Q: What does r2SCAN-D4//ωB97X-D3(BJ) give for the gas-phase dissociative electron attachment e⁻ + Pd(allyl)H → Pd(allyl) + H⁻ (remark: not checked against measurements)?
A: The minimum energy thermochemically required for the reaction at 0 K is 2.18 eV.

Task: estimate the B2GP-PLYP-D3(BJ)//ωB97X-D3(BJ) result for the gas-phase dissociative ionization e⁻ + n-Si4H10 → SiH3SiH2SiH2⁺ + SiH3 + 2 e⁻ (parent molecule: tetrasilane) (remark: not checked against measurements).
Answer: minimum energy thermochemically required for the reaction at 0 K 9.98 eV

Task: estimate the PBE0-D3(BJ)//ωB97X-D3(BJ) result for the gas-phase dissociative electron attachment e⁻ + GeMeI2 → GeMeI⁻ + I (remark: not checked against measurements).
Answer: minimum energy thermochemically required for the reaction at 0 K 0.32 eV

Q: What does B2GP-PLYP-D3(BJ)//ωB97X-D3(BJ) give for the electron-induced heterolytic dissociation Ru(CO)3 → Ru(CO)2⁻ + CO⁺ in the gas phase (remark: not checked against measurements)?
A: The minimum energy thermochemically required for the reaction at 0 K is 14.39 eV.

Task: estimate the B2GP-PLYP-D3(BJ)//ωB97X-D3(BJ) result for the gas-phase ion-pair formation e⁻ + Si(vinyl)Cl3 → Si(vinyl)Cl2⁺ + Cl⁻ + e⁻ (remark: not checked against measurements).
Answer: minimum energy thermochemically required for the reaction at 0 K 8.22 eV

Task: estimate the PBE0-D3(BJ)//ωB97X-D3(BJ) result for the gas-phase dissociative electron attachment e⁻ + ZrCl4(py) → ZrCl3(py)⁻ (rearranged) + Cl (py: pyridine) (remark: not checked against measurements).
Answer: minimum energy thermochemically required for the reaction at 0 K 2.41 eV

Q: What does ωB97M-V//ωB97X-D3(BJ) give for the gas-phase DEA reaction AlH2(AsH3) + e⁻ → AlH(AsH3) + H⁻ (remark: not checked against measurements)?
A: The minimum energy thermochemically required for the reaction at 0 K is 1.39 eV.

Q: What does B2GP-PLYP-D3(BJ)//ωB97X-D3(BJ) give for the gas-phase dissociative electron attachment e⁻ + ZnCl(iPr-amd) → ZnCl + iPr-amd⁻ (iPr-amd: N,N'-diisopropylacetamidinato) (remark: not checked against measurements)?
A: The minimum energy thermochemically required for the reaction at 0 K is 1.96 eV.

Q: What does r2SCAN-D4//ωB97X-D3(BJ) give for the gas-phase dissociative electron attachment e⁻ + Et2S2 → CH3CH2SS⁻ + C2H5 (parent molecule: diethyl disulfide) (remark: not checked against measurements)?
A: The minimum energy thermochemically required for the reaction at 0 K is 0.57 eV.

Q: What does B2GP-PLYP-D3(BJ)//ωB97X-D3(BJ) give for Br⁺ fragment ion production via e⁻ + CClBr3 → CClBr2 + Br⁺ + 2e⁻ in the gas phase (remark: this method's mean absolute error is over its lab check's limit)?
A: The minimum energy thermochemically required for the reaction at 0 K is 13.90 eV.

Q: What does PBE0-D3(BJ)//ωB97X-D3(BJ) give for the gas-phase dissociative ionization e⁻ + CMe4 → CH2tBu + H⁺ + 2 e⁻ (parent molecule: neopentane)?
A: The minimum energy thermochemically required for the reaction at 0 K is 17.83 eV.

Q: What does ωB97M-V//ωB97X-D3(BJ) give for the gas-phase ion-pair formation e⁻ + SiH2(OMe)2 → SiH2(OMe)⁺ + OCH3⁻ + e⁻ (remark: not checked against measurements)?
A: The minimum energy thermochemically required for the reaction at 0 K is 10.45 eV.

Q: What does ωB97M-V//ωB97X-D3(BJ) give for the gas-phase ion-pair formation e⁻ + Zn(tBu)2 → Zn(tBu)⁻ + tBu⁺ + e⁻ (remark: not checked against measurements)?
A: The minimum energy thermochemically required for the reaction at 0 K is 8.11 eV.

Task: estimate the B2GP-PLYP-D3(BJ)//ωB97X-D3(BJ) result for the gas-phase dissociative electron attachment e⁻ + Ti(NMe2)(OH)2 → Ti(NMe2)(OH) + OH⁻ (remark: not checked against measurements).
Answer: minimum energy thermochemically required for the reaction at 0 K 3.57 eV

Task: estimate the B2GP-PLYP-D3(BJ)//ωB97X-D3(BJ) result for the gas-phase electron–ZrH2F2 collision process yielding the ZrHF2⁺ fragment ion, a neutral H atom and 2 free electrons (remark: not checked against measurements).
Answer: minimum energy thermochemically required for the reaction at 0 K 10.79 eV

Q: What does CCSD(T)//ωB97X-D3(BJ) give for the gas-phase dissociative ionization e⁻ + AlMe(NMe2) → AlMe + NMe2⁺ + 2 e⁻ (remark: not checked against measurements; a ground state's spin is unsure; the ion is taken intact, though it has a lower isomer)?
A: The minimum energy thermochemically required for the reaction at 0 K is 11.34 eV.